First-principles data

[VF$_5$(OH)]2− in water (spin-1/2 octahedral complex) was studied in B3LYP-D4/C-PCM with 12 explicit outer waters, where its average vanadium–fluorine bond length equals 1.888 angstrom, its mean bond length ⟨V–OH⟩ equals 1.825 angstrom, its H-bond count with outer waters (solute as donor) equals 1 and its number of hydrogen bonds accepted from outer-sphere water molecules equals 7.